Computed values

crystal, case, theory, remark, "EB of occupied level 10 (numbered from the HOMO, degenerate levels grouped) [eV]", "EB of occupied level 11 (numbered from the HOMO, degenerate levels grouped) [eV]", "EB of occupied level 12 (numbered from the HOMO, degenerate levels grouped) [eV]"
gaseous GeMe3(NH2), name: aminotrimethylgermane, G0W0@ωB97X-D3(BJ)//ωB97X-D3(BJ), not checked against measurements, 22.0, 22.8, 26.1